{"formula": "orthorhombic Sr3V2H2O5", "sg": "Immm, orthorhombic", "xc": "r2SCAN", "density of states effective mass for electrons [m_e]": 2.1, "effective density of states at the conduction band edge at 300 K [per cm³]": 7.4e+19, "energy separation to the next conduction band of the same spin [eV]": 0.60, "hole effective mass m_h* [m_e]": 3.7, "valence band DOS mass [m_e]": 11, "effective density of states for holes at T = 300 K [per cm³]": 8.9e+20}
{"formula": "CrVO4-type TiPO4", "sg": "Cmcm", "xc": "r²SCAN+U", "principal EFG component V_zz at the Ti site [×10²¹ V/m²]": -4.54, "η of the EFG at Ti": 0.54, "modulus of the titanium nuclear quadrupole coupling e²Qq/h [MHz]": 27.1, "highest pure quadrupole resonance frequency of titanium [MHz]": 5.63, "principal EFG component V_zz at the P site [×10²¹ V/m²]": 0.59, "η of the EFG at P": 0.97}
{"formula": "La4AgSiN", "sg": "Cmcm", "xc": "r2SCAN", "average QTAIM atomic volume of La [Å3]": 25.3, "average QTAIM atomic volume of Ag [Å3]": 38.6, "average QTAIM atomic volume of Si [Å3]": 39.6, "average QTAIM atomic volume of N [Å3]": 15.0}
{"formula": "rhombohedral Li4PaPu3S8", "sg": "R-3m, rhombohedral", "xc": "r2SCAN", "saturation magnetisation μ_0M_s [T]": 0.57, "P(E_F) [%]": 100}
{"formula": "orthorhombic La3Cu3Au2", "sg": "Cmcm, orthorhombic", "xc": "r2SCAN", "L* value": 78, "a* coordinate in CIELAB color space": 8, "b*": 10, "chroma C*": 13}
{"formula": "orthorhombic Cs2HfSe3", "sg": "Cmcm, orthorhombic", "xc": "r²SCAN+rVV10", "modulus of the hafnium nuclear quadrupole coupling e²Qq/h [MHz]": 686, "highest pure quadrupole resonance frequency of hafnium [MHz]": 136}
{"formula": "rhombohedral La3YNi8", "sg": "R3m, rhombohedral", "xc": "r2SCAN", "real part of the dielectric function at 633 nm": 3.0, "imaginary permittivity ε″ at 633 nm": 25}
{"formula": "orthorhombic CaCrPa2O8", "sg": "Cmmm, orthorhombic", "xc": "HSE06", "calculated smallest direct band-gap energy E_g,dir [eV]": 2.27, "calculated E_g^SOC [eV]": 2.22}
{"formula": "monoclinic AgGa4Al3", "sg": "C2/m, monoclinic", "xc": "r2SCAN", "N_4d(E_F) of Ag in states/(eV·Ag atom)": 0.073, "N_4s(E_F) of Ga in states/(eV·Ga atom)": 0.10, "N_4p(E_F) of Ga in states/(eV·Ga atom)": 0.25, "N_3p(E_F) of Al in states/(eV·Al atom)": 0.22}
{"formula": "TmWC2", "sg": "Pnma", "xc": "r2SCAN", "Drude plasma frequency [eV]": 3.36, "r.m.s. Fermi speed [×10⁵ m/s]": 4.47, "resistivity–mean free path product (ρλ) [×10⁻¹⁶ Ω m²]": 20.9, "ħω_p,min [eV]": 2.56, "ħω_p (max) [eV]": 3.95, "resistivity–mean free path product along the best axis [×10⁻¹⁶ Ω m²]": 16.4}
{"formula": "triclinic Cu4ZnW5O20", "sg": "P1, triclinic", "xc": "r²SCAN+U", "average volume per atom [Å³ per atom]": 11.1}
{"formula": "tetragonal La2MgAg3Al4", "sg": "P-4m2, tetragonal", "xc": "r2SCAN", "dip position in the reflection spectrum [nm]": 520, "reflectance at the local minimum of the reflection spectrum [%]": 50}
{"formula": "tetragonal Ta3Nb4V", "sg": "P4/mmm, tetragonal", "xc": "r2SCAN", "ρλ along the worst axis [×10⁻¹⁶ Ω m²]": 10.1}
{"formula": "rhombohedral C12H24N3O12Sm", "sg": "R3, rhombohedral", "xc": "r²SCAN+rVV10", "average volume per atom [Å³ per atom]": 8.5}
{"formula": "orthorhombic Ba5PtAu2O", "sg": "Cmc2_1, orthorhombic", "xc": "r2SCAN", "electronic density of states N(E_F) with SO coupling [per eV per atom]": 0.44}
{"formula": "monoclinic CuTeSCl", "sg": "P2_1/c, monoclinic", "xc": "r²SCAN+rVV10", "average Cu Bader charge [e]": 0.53, "average Te Bader charge [e]": 0.67, "average S Bader charge [e]": -0.56, "average Cl Bader charge [e]": -0.64}